First-principles data

| crystal | symmetry | functional | result |
|---|---|---|---|
| bcc hafnium metal | - | r²SCAN | states at the Fermi level per eV per atom of its element (Hf 5d) 1.55 |
| Ge2 Ir2 Pr1 | P4/nmm, No. 129 | r²SCAN | states at the Fermi level per eV per atom of its element (Pr 5d) 0.67; states at the Fermi level per eV per atom of its element (Ir 5d) 0.46; states at the Fermi level per eV per atom of its element (Ge 4s) 0.044; states at the Fermi level per eV per atom of its element (Ge 4p) 0.34 |
| SrRh6SiSb3 | P-6m2 | r²SCAN | states at the Fermi level per eV per atom of its element (Sr 4d) 0.16; states at the Fermi level per eV per atom of its element (Rh 4d) 0.45; states at the Fermi level per eV per atom of its element (Si 3p) 0.14; states at the Fermi level per eV per atom of its element (Sb 5s) 0.026; states at the Fermi level per eV per atom of its element (Sb 5p) 0.23 |
| SrCu4As2 | R-3m | r²SCAN | states at the Fermi level per eV per atom of its element (Sr 4d) 0.42; states at the Fermi level per eV per atom of its element (Cu 3d) 0.062; states at the Fermi level per eV per atom of its element (As 4s) 0.011; states at the Fermi level per eV per atom of its element (As 4p) 0.19 |
| LaYPd4Si4 | P4/mmm | r²SCAN | states at the Fermi level per eV per atom of its element (La 5d) 0.63; states at the Fermi level per eV per atom of its element (La 4f) 0.077; states at the Fermi level per eV per atom of its element (Y 4d) 0.58; states at the Fermi level per eV per atom of its element (Pd 4d) 0.32; states at the Fermi level per eV per atom of its element (Si 3p) 0.35 |
| CuAs | P63/mmc | r²SCAN | states at the Fermi level per eV per atom of its element (Cu 3d) 0.17; states at the Fermi level per eV per atom of its element (As 4s) 0.041; states at the Fermi level per eV per atom of its element (As 4p) 0.56 |
| Co7 Ni3 | Amm2, No. 38 | r²SCAN | states at the Fermi level per eV per atom of its element (Co 3d) 0.68; states at the Fermi level per eV per atom of its element (Ni 3d) 0.59 |
| Al8 Hf3 Ta1 | R3m, No. 160 | r²SCAN | states at the Fermi level per eV per atom of its element (Hf 5d) 0.83; states at the Fermi level per eV per atom of its element (Ta 5d) 1.07; states at the Fermi level per eV per atom of its element (Al 3p) 0.10 |
| AgGa2Al | R3m | r²SCAN | states at the Fermi level per eV per atom of its element (Ag 4d) 0.074; states at the Fermi level per eV per atom of its element (Ga 4s) 0.14; states at the Fermi level per eV per atom of its element (Ga 4p) 0.28; states at the Fermi level per eV per atom of its element (Al 3p) 0.21 |
| Al6 Ge4 Pt1 Y2 | R$\bar{3}$m, No. 166 | r²SCAN | states at the Fermi level per eV per atom of its element (Y 4d) 0.44; states at the Fermi level per eV per atom of its element (Pt 5d) 0.070; states at the Fermi level per eV per atom of its element (Al 3p) 0.12; states at the Fermi level per eV per atom of its element (Ge 4s) 0.019; states at the Fermi level per eV per atom of its element (Ge 4p) 0.10 |
| In1 Pd2 Sr2 | Immm, No. 71 | r²SCAN | states at the Fermi level per eV per atom of its element (Sr 4d) 0.35; states at the Fermi level per eV per atom of its element (Pd 4d) 0.20; states at the Fermi level per eV per atom of its element (In 5s) 0.037; states at the Fermi level per eV per atom of its element (In 5p) 0.84 |
| Bi1 C2 S1 Y4 | P$\bar{6}$m2, No. 187 | r²SCAN | states at the Fermi level per eV per atom of its element (Y 4d) 0.21; states at the Fermi level per eV per atom of its element (C 2p) 0.011; states at the Fermi level per eV per atom of its element (Bi 6s) 0.011; states at the Fermi level per eV per atom of its element (Bi 6p) 0.34; states at the Fermi level per eV per atom of its element (S 3p) 0.009 |
| MgRh2Ga | P4/mmm | r²SCAN | states at the Fermi level per eV per atom of its element (Rh 4d) 0.37; states at the Fermi level per eV per atom of its element (Ga 4s) 0.018; states at the Fermi level per eV per atom of its element (Ga 4p) 0.15 |
| ZrTiSe3 | C2/m | r²SCAN | states at the Fermi level per eV per atom of its element (Zr 4d) 0.52; states at the Fermi level per eV per atom of its element (Ti 3d) 1.22; states at the Fermi level per eV per atom of its element (Se 4p) 0.11 |
| Hf1 Pd4 Ti1 Zn2 | P4/mmm, No. 123 | r²SCAN | states at the Fermi level per eV per atom of its element (Hf 5d) 0.81; states at the Fermi level per eV per atom of its element (Ti 3d) 1.59; states at the Fermi level per eV per atom of its element (Pd 4d) 0.26; states at the Fermi level per eV per atom of its element (Zn 3d) 0.007 |
| O1 Sc2 Si2 Sr2 | I4/mmm, No. 139 | r²SCAN | states at the Fermi level per eV per atom of its element (Sr 4d) 0.009; states at the Fermi level per eV per atom of its element (Sc 3d) 0.057; states at the Fermi level per eV per atom of its element (Si 3p) 0.066; states at the Fermi level per eV per atom of its element (O 2p) 0.008 |
| Te3 Zr2 | C2/m, No. 12 | r2SCAN+rVV10 | states at the Fermi level per eV per atom of its element (Zr 4d) 1.11; states at the Fermi level per eV per atom of its element (Te 5s) 0.006; states at the Fermi level per eV per atom of its element (Te 5p) 0.12 |
| Ti1 W1 | P2$_1$/m, No. 11 | r²SCAN | states at the Fermi level per eV per atom of its element (Ti 3d) 1.48; states at the Fermi level per eV per atom of its element (W 5d) 0.81 |
| Al1 Ru2 Zr1 | Fm$\bar{3}$m, No. 225 | r²SCAN | states at the Fermi level per eV per atom of its element (Ru 4d) 0.96; states at the Fermi level per eV per atom of its element (Zr 4d) 0.54; states at the Fermi level per eV per atom of its element (Al 3p) 0.37 |
| Sb1 Sn1 V1 | Fmmm, No. 69 | r²SCAN | states at the Fermi level per eV per atom of its element (V 3d) 0.54; states at the Fermi level per eV per atom of its element (Sn 5s) 0.035; states at the Fermi level per eV per atom of its element (Sn 5p) 0.15; states at the Fermi level per eV per atom of its element (Sb 5s) 0.017; states at the Fermi level per eV per atom of its element (Sb 5p) 0.22 |
| Ag3 Ca1 O4 | Pm$\bar{3}$n, No. 223 | r²SCAN | states at the Fermi level per eV per atom of its element (Ag 4d) 0.37; states at the Fermi level per eV per atom of its element (Ca 3d) 0.009; states at the Fermi level per eV per atom of its element (O 2p) 0.37 |
| Au1 Ni4 Sc5 | P4/mmm, No. 123 | r²SCAN | states at the Fermi level per eV per atom of its element (Sc 3d) 0.62; states at the Fermi level per eV per atom of its element (Ni 3d) 0.54; states at the Fermi level per eV per atom of its element (Au 5d) 0.080 |
| Eu1 Pd2 Th1 | P2$_1$/m, No. 11 | r²SCAN | states at the Fermi level per eV per atom of its element (Eu 5d) 0.60; states at the Fermi level per eV per atom of its element (Eu 4f) 0.55; states at the Fermi level per eV per atom of its element (Th 6d) 0.93; states at the Fermi level per eV per atom of its element (Th 5f) 0.21; states at the Fermi level per eV per atom of its element (Pd 4d) 0.11 |
| Ce3 Li5 S8 | R$\bar{3}$m, No. 166 | r²SCAN | states at the Fermi level per eV per atom of its element (Ce 5d) 0.011; states at the Fermi level per eV per atom of its element (Ce 4f) 4.23; states at the Fermi level per eV per atom of its element (S 3p) 0.006 |
| BaAu5Ga3 | Cmcm | r²SCAN | states at the Fermi level per eV per atom of its element (Ba 5d) 0.40; states at the Fermi level per eV per atom of its element (Au 5d) 0.093; states at the Fermi level per eV per atom of its element (Ga 4s) 0.080; states at the Fermi level per eV per atom of its element (Ga 4p) 0.49 |
| Ag2Au8Sn | C2/m | r²SCAN | states at the Fermi level per eV per atom of its element (Ag 4d) 0.047; states at the Fermi level per eV per atom of its element (Au 5d) 0.077; states at the Fermi level per eV per atom of its element (Sn 5s) 0.093; states at the Fermi level per eV per atom of its element (Sn 5p) 0.52 |
| Cu2 Si1 Sr1 | R$\bar{3}$m, No. 166 | r²SCAN | states at the Fermi level per eV per atom of its element (Sr 4d) 0.50; states at the Fermi level per eV per atom of its element (Cu 3d) 0.066; states at the Fermi level per eV per atom of its element (Si 3p) 0.24 |
| Al1 Ba2 P1 Pd6 | R$\bar{3}$m, No. 166 | r²SCAN | states at the Fermi level per eV per atom of its element (Ba 5d) 0.052; states at the Fermi level per eV per atom of its element (Pd 4d) 0.094; states at the Fermi level per eV per atom of its element (Al 3p) 0.036; states at the Fermi level per eV per atom of its element (P 3p) 0.17 |
| As3 La1 | C2/m, No. 12 | r²SCAN | states at the Fermi level per eV per atom of its element (La 5d) 0.36; states at the Fermi level per eV per atom of its element (La 4f) 0.090; states at the Fermi level per eV per atom of its element (As 4s) 0.032; states at the Fermi level per eV per atom of its element (As 4p) 0.22 |
| Ca2 Ir2 Mg1 | Immm, No. 71 | r²SCAN | states at the Fermi level per eV per atom of its element (Ca 3d) 0.18; states at the Fermi level per eV per atom of its element (Ir 5d) 0.70 |
| ScRuRhSb | F-43m | r²SCAN | states at the Fermi level per eV per atom of its element (Sc 3d) 0.22; states at the Fermi level per eV per atom of its element (Ru 4d) 0.54; states at the Fermi level per eV per atom of its element (Rh 4d) 0.37; states at the Fermi level per eV per atom of its element (Sb 5s) 0.034; states at the Fermi level per eV per atom of its element (Sb 5p) 0.27 |
| C4 Hf8 N1 | R$\bar{3}$m, No. 166 | r²SCAN | states at the Fermi level per eV per atom of its element (Hf 5d) 0.48; states at the Fermi level per eV per atom of its element (C 2p) 0.070; states at the Fermi level per eV per atom of its element (N 2p) 0.041 |